## PdGe3P4 (space group I-42m, #121)
SCAN results
computed band gap Eg: 0.00 eV

## SnSb2Te4 (space group R-3m, #166), -1.5% uniaxial strain along [1-100]
evGW0@r2SCAN results
computed band gap Eg: 0.40 eV